| compound | system | functional | remark | result |
|---|---|---|---|---|
| 5-atom Cu nanocluster on the Si(100)-(2×1) surface whose dimer atoms are each terminated by one H | lowest-energy isomer identified, without surface reaction | r²SCAN+rVV10 | this method missed its lab check; rests on an intact structure that is metastable against reacting with the surface | formation energy per atom relative to the bulk metal 1.29 eV; E_bind per atom, free-atom reference (positive = stable) 2.84 eV; splitting energy into 3-atom + 2-atom adsorbed clusters 1.17 eV |
| a 6-atom Ni cluster on bare TiN(111), ending in Ti | lowest form found, unreacted with the surface | RPBE | the same calculation in r2SCAN+rVV10 missed its lab check; the slab's magnetism may be an artefact | formation energy per atom relative to the bulk metal -0.29 eV; E_bind per atom, free-atom reference (positive = stable) 4.42 eV; splitting energy into 4-atom + 2-atom adsorbed clusters 0.80 eV; splitting energy into 3-atom + 3-atom adsorbed clusters 0.65 eV |